DFT results

1. ordered Mg0.6Zn0.4S [R3m, rhombohedral], fixed Cd3Zn2S5 cell: PBEsol+D3(BJ) calculated direct band gap 2.072 eV
2. MgLaPtAu [R3m]: revTPSS calculated energy band gap 0.00 eV
3. B11 TiCu: EAM (force field) (remark: without LO-TO splitting) maximum zone-center phonon frequency (no LO-TO splitting) 267 1/cm
4. CaAgIn2 [R3m]: MS0 heat of formation -0.36 eV/atom
5. ordered Cd0.25Zn0.75S0.625Se0.375 [P3m1, trigonal]: PET-OMat-S (machine-learned potential) elastic tensor component C44 20.53 GPa, ν_VRH 0.314, longitudinal acoustic velocity (polycrystalline average) 4.468 km s⁻¹, vt (polycrystal) 2.325 km s⁻¹, Debye temperature from elastic constants 272.9 K
6. PdAl2F6 [Fm-3m]: LDA heat of formation -1.41 eV/atom
7. Si7Ge9 [P3m1], +0.8% uniaxial strain along [0001]: r2SCAN E_strain 0.826 meV/atom, stress along the uniaxial loading direction (positive for tension) 1.532 GPa
8. RbAgCdTe2 [I-4m2]: mBEEF effective mass of electrons 0.20 mₑ
9. MoW2N3 [Cm]: r2SCAN cell volume per atom 10.2 Å³ per atom
10. CdGaSbSe [R3m, rhombohedral]: SevenNet-l3i5 (machine-learned potential) elastic tensor component C44 14.44 GPa, ν_VRH 0.317, longitudinal acoustic velocity (polycrystalline average) 3.338 km s⁻¹, vt (polycrystal) 1.729 km s⁻¹, Debye temperature from elastic constants 185.7 K
11. ordered In0.25Al0.75P0.75As0.25 [Pmm2, orthorhombic]: GFN1-xTB (tight binding) cell volume per atom 22.6 Å³ per atom
12. MgCN2 [R-3m, rhombohedral]: SCAN (remark: doubtful: it includes the strain energy of another functional's geometry) energy relative to the P63/mmc phase -0.70 meV/atom
13. HfSiC2 [Cm, monoclinic]: PET-OMAD-S (machine-learned potential) heat of formation -0.05 eV/atom
14. Pt7Sn [Fm-3m, cubic]: PET-MAD-S 1.6 (machine-learned potential) cell volume per atom 15.8 Å³ per atom
15. AgZnVO4 [I-4, tetragonal], (100) plane strained biaxially by +1.6%, remaining dimensions unchanged: HSE06 (remark: without LO-TO splitting) maximum zone-center phonon frequency (no LO-TO splitting) 884 1/cm
16. ordered Hg0.6Zn0.4Se0.2Te0.8 [R3m, rhombohedral]: TASK calculated energy band gap 0.32 eV